ordered Cd0.2Zn0.8O (space group Cmc21, orthorhombic) by HSE06 hybrid DFT → calculated band gap 2.1 eV
Hg2TeO4 (space group P21/c) by r2SCAN+rVV10 → calculated band gap 2.0 eV